Computed values

With r²SCAN, we obtain for tetragonal VW$_4$Ge$_3$ (I4/mcm) a shear modulus G of 111 GPa and a Young's modulus of elasticity of 290 GPa.
With r²SCAN, we obtain for monoclinic Nb$_4$CoGa (Pm) a shear modulus G of 82 GPa and a Young's modulus of elasticity of 213 GPa.